Formula & Space group & System & Functional & Result \\
\hline
SnGe4 & Cm & - & LDA & density of states within about 0.4 eV of the Fermi level 0.050 states/eV per atom \\
SrSi$_2$ & R$\bar{3}$m & neutral Si vacancy defect, periodic cell with 36 atoms & PBE & density of states within about 0.4 eV of the Fermi level 0.304 states/eV per atom \\
antifluorite Ir$_2$P & - & - & PBE & density of states within about 0.4 eV of the Fermi level 0.348 states/eV per atom \\
Al3V3C4O4 & Pm & F substituting for O (next to 3 V), 25% F & PBEsol & density of states within about 0.4 eV of the Fermi level 0.350 states/eV per atom; spin polarisation near the Fermi level 59.38 %; net spin moment of the cell 3.158 μB; largest spin moment on one atom 1.681 μB \\
GeSi$_4$C$_4$Sn & P3m1 & P substituting for C (site 1 of 4), on 1 of 12 sublattice sites & PBE & density of states within about 0.4 eV of the Fermi level 0.173 states/eV per atom \\
HfTa$_2$NbC$_4$ & P2/m & neutral Hf-on-Ta antisite defect (site 2 of 2), periodic cell with 32 atoms & PBEsol & density of states within about 0.4 eV of the Fermi level 0.296 states/eV per atom \\
WGe$_2$ & I4/mmm & neutral W vacancy defect, periodic cell with 27 atoms & LDA & density of states within about 0.4 eV of the Fermi level 0.255 states/eV per atom \\
Cu$_3$SnO$_4$ & - & two-dimensional crystal & PBE+D3 & density of states within about 0.4 eV of the Fermi level 0.440 states/eV per atom \\